{"compound": "VZn3", "space_group": "Cmcm, no. 63", "method": "HSE06", "density of states within about 0.2 eV of the Fermi level [states/eV per atom]": 0.244, "spin polarisation near the Fermi level [%]": -22.39, "largest spin moment on one atom [μB]": 1.478}